DFT results

AlMe3 adsorbed on bare monoclinic WO3(001), associative (non-dissociative) adsorption at 0.92 nm⁻²
functional: rev-vdW-DF2//r2SCAN+rVV10
remark: not checked against measurements; the gap nearly closes, so it's sensitive to the cell and method; counts from the monomer, though the vapour can be largely dimers; at best metastable, as a reacted form is lower in r2SCAN+rVV10
E_slab+ads − E_slab − E_ads,free: -1.02 eV